Computed values

[HSE12s] PtCu3 (space group I4/mmm, tetragonal), point defect Li_Cu (site 2 of 2), site fraction 1/24: density of electronic states g(E) within roughly 0.4 eV on either side of the Fermi level = 0.226 states/eV per atom
[hybrid DFT (HSE06)] Ni8CuAu (space group C2/m, monoclinic) (remark: doubtful: the cell isn't fully relaxed): density of electronic states g(E) within roughly 0.4 eV on either side of the Fermi level = 0.326 states/eV per atom, spin polarization P close to the Fermi level = -32.06 %, largest local magnetic moment (spin contribution) = 0.988 μB, formation energy referenced to the Immm phases of Ni4Cu and Ni4Au = 13.83 meV atom⁻¹